Calculated properties

Stillinger-Weber (force field) predicts that Cd4HgSTe4 (space group Cm) has a softest optical mode frequency at q = 0 (negative if unstable) of 49.74 cm^-1.

EAM (force field) gives Ag2Ni7 (space group P-62m) a softest optical mode frequency at q = 0 (negative if unstable) of -25.42 cm^-1.

DFT-r2SCAN predicts that Cu6MnTa (space group P4/mmm) has a softest optical mode frequency at q = 0 (negative if unstable) of -65.67 cm^-1.

SevenNet-0 (machine-learned potential) predicts that FeMn3Pd3Pt (space group Pmm2) (remark: not the ground state) has a softest optical mode frequency at q = 0 (negative if unstable) of 56.29 cm^-1.

r²SCAN+D3(BJ) predicts that ReS8Ti2V (space group Imm2) has a softest optical mode frequency at q = 0 (negative if unstable) of 29.50 cm^-1.

DFT-HSE06 gives GePtSn2Sr (space group I4mm) a softest optical mode frequency at q = 0 (negative if unstable) of 74.21 cm^-1.

DFT-PBEsol predicts that CsKNb2O6 (space group Amm2) has a softest optical mode frequency at q = 0 (negative if unstable) of 95.11 cm^-1, a relative permittivity εr (electronic contribution, averaged over directions) of 5.218 and a static refractive index n(0) averaged over directions of 2.284.

SevenNet-l3i5 (machine-learned potential) gives ClFN4Sr4 (space group C2) a softest optical mode frequency at q = 0 (negative if unstable) of -66.81 cm^-1.

DFT-PBEsol gives NiWSb2 (space group P63/mmc) a softest optical mode frequency at q = 0 (negative if unstable) of 76.36 cm^-1.

DFT-PBEsol gives Nb4Ru5Pt (space group C2/m) a softest optical mode frequency at q = 0 (negative if unstable) of 85.24 cm^-1.

MACE-MPA-0 (machine-learned potential) predicts that CdNi4Ga3 (space group R-3m) has a softest optical mode frequency at q = 0 (negative if unstable) of 69.76 cm^-1.

PET-OMat-S (machine-learned potential) predicts that Fe7Ge (space group I4/mmm) has a softest optical mode frequency at q = 0 (negative if unstable) of 141.3 cm^-1.

DFT-r2SCAN predicts that AlAs3Ga2 (space group I-4m2) has a softest optical mode frequency at q = 0 (negative if unstable) of 74.19 cm^-1.

MACE-MPA-0 (machine-learned potential) predicts that MnGaAl2 (space group I4/mmm) has a softest optical mode frequency at q = 0 (negative if unstable) of 150.1 cm^-1.

PET-OMat-S (machine-learned potential) gives MnTiVS4 (space group Cm) a softest optical mode frequency at q = 0 (negative if unstable) of 101.2 cm^-1.

PET-MAD-S 1.6 (machine-learned potential) predicts that CSTa2 (space group P6_3/mmc) has a softest optical mode frequency at q = 0 (negative if unstable) of 66.03 cm^-1.